Ruddlesden-Popper Ba3Hf2O7 ((001) film at +2% biaxial strain, space group I4/mmm) was studied in r2SCAN+rVV10 (remark: not checked against measurements; functionals give different space groups), where its strain energy with respect to the stress-free structure equals 139.1 meV per formula unit and its mean in-plane stress (positive for tension) equals 5.7 GPa. Within DFT-LDA, rutile TiO2 ((101) film at +1% biaxial strain, space group P21/c) (remark: not checked against measurements) is found to have a strain energy with respect to the stress-free structure of 7.7 meV per formula unit and a mean in-plane stress (positive for tension) of 3.9 GPa. perovskite SrTiO3 with 1 Ba for Sr in 4 formula units ((001) film at +2% biaxial strain, space group Pm) was studied in DFT-LDA (remark: not checked against measurements; functionals give different space groups; for one orientation of the dopants), where its strain energy with respect to the stress-free structure equals 36.9 meV per formula unit and its mean in-plane stress (positive for tension) equals 4.7 GPa. Within DFT-LDA, rutile TiO2 with 2 Ti replaced by Al and 1 oxygen vacancy in a supercell of 8 formula units (most energetically favorable configuration examined, (001) film with -2% biaxial misfit strain, symmetry Cm) (remark: not checked against measurements) is found to have a strain energy with respect to the stress-free structure of 25.1 meV per formula unit and a mean in-plane stress (positive for tension) of -7.0 GPa. rutile TiO2 with 2 Ti replaced by Al and 1 oxygen vacancy in a supercell of 16 formula units (lowest arrangement found, (101) film at 0% biaxial strain, space group Fmm2) was studied in DFT-LDA (remark: not checked against measurements; functionals give different space groups; for one orientation of the dopants), where its strain energy with respect to the stress-free structure equals 0.0 meV per formula unit and its mean in-plane stress (positive for tension) equals 0.0 GPa. rutile-structured TiO2 with Ti-site co-substitution of 1 Al and 1 Ta per 8-f.u. supercell (most stable configuration found, (110)-oriented film coherently strained on IrO2, Cm symmetry) was studied in DFT-LDA (remark: not checked against measurements; for one orientation of the dopants), where its strain energy with respect to the stress-free structure equals 155.5 meV per formula unit, its mean in-plane stress (positive for tension) equals 9.9 GPa, its εin-plane imposed through the basal lattice constant (tensile strain positive) equals -2.44 % and its in-plane strain εc imposed through lattice constant c (tensile > 0) equals 7.20 %. CaZrO3 (perovskite) (film orientation (110), biaxial strain +2%, space group Pnma (No. 62)) was studied in DFT-LDA (remark: not checked against measurements), where its strain energy with respect to the stress-free structure equals 23.3 meV per formula unit and its mean in-plane stress (positive for tension) equals 3.3 GPa. rutile TiO2 with 2 Ti replaced by La and 1 oxygen vacancy in a supercell of 8 formula units (lowest-energy configuration found, (110) film coherently strained to SnO2, space group P1) was studied in DFT-LDA (remark: not checked against measurements; the rutile cell is probably only metastable; the rutile cell is partly reconstructed; for one orientation of the dopants), where its strain energy with respect to the stress-free structure equals 81.5 meV per formula unit, its mean in-plane stress (positive for tension) equals -3.5 GPa, its εin-plane imposed through the basal lattice constant (tensile strain positive) equals -4.77 % and its in-plane strain εc imposed through lattice constant c (tensile > 0) equals 5.28 %. rutile TiO2 with 2 Ti replaced by Y and 1 oxygen vacancy in a supercell of 8 formula units (lowest arrangement found, (110) film clamped to the lattice of SnO2, space group Imm2) was studied in r2SCAN+rVV10 (remark: not checked against measurements; for one orientation of the dopants), where its strain energy with respect to the stress-free structure equals 14.6 meV per formula unit, its mean in-plane stress (positive for tension) equals 4.6 GPa, its εin-plane imposed through the basal lattice constant (tensile strain positive) equals 0.20 % and its in-plane strain εc imposed through lattice constant c (tensile > 0) equals 2.05 %. CaHfO3 (perovskite) (film orientation: (001), biaxial strain: -1%, SG: P21/m) was studied in r2SCAN+rVV10 (remark: not checked against measurements), where its strain energy with respect to the stress-free structure equals 14.1 meV per formula unit and its mean in-plane stress (positive for tension) equals -3.6 GPa. SrTiO3 (perovskite) (coherent (001) epilayer on SrRuO3 substrate, SG Cc) was studied in DFT (PBEsol) (remark: not checked against measurements; its symmetry isn't settled), where its strain energy with respect to the stress-free structure equals -0.1 meV per formula unit, its mean in-plane stress (positive for tension) equals 0.3 GPa and its applied biaxial strain (positive for tension) equals 0.19 %. rutile TiO2 ((111) film strained 25% of the way to the lattice of IrO2, space group C2/m) was studied in DFT-LDA (remark: not checked against measurements), where its strain energy with respect to the stress-free structure equals 2.2 meV per formula unit, its mean in-plane stress (positive for tension) equals -0.4 GPa, its εin-plane imposed through the basal lattice constant (tensile strain positive) equals -0.61 % and its in-plane strain εc imposed through lattice constant c (tensile > 0) equals 1.89 %.